With r2SCAN+rVV10, we obtain for a film of orthorhombic NbB(001) on tetragonal Pr2O2Te(101) a minimum interfacial distance of 2.02 Å and an interface dipole barrier of 1.79 eV. Calculations on a film of tetragonal Zr2Si(101) on orthorhombic Ge2ON2(110) with r2SCAN+rVV10 yield a minimum interfacial distance of 1.94 Å and an interface dipole barrier of -1.59 eV.